Within r²SCAN, the (100) surface plane of cubic KPaO$_{3}$ in Pm$\bar{3}$m is found to have an IP of 4.3 eV.
tetragonal Cs$_{2}$ZnF$_{4}$ in I4/mmm was studied in r²SCAN, where its mean atomic volume equals 19 Å³ per atom.
Heusler Rh$_{2}$CuSn in Fm$\bar{3}$m was studied in GGA-PBE, where its theoretical band gap equals 0.0 eV.
Within HSE, orthorhombic AcInO$_{3}$ in Pnma is found to have a theoretical smallest direct band-gap energy E$_{g}$,dir of 3.92 eV.